Task: estimate the r²SCAN+rVV10 result for rhombohedral Co3Sn2AgIn2 (space group R3m) (same cell size and shape as Co3Ni2AgIn2).
Answer: DOS within ~0.2 eV of E_F 0.518 states/eV per atom, degree of spin polarisation around E_F -35.39 % and largest local spin magnetic moment μ_spin 0.980 μB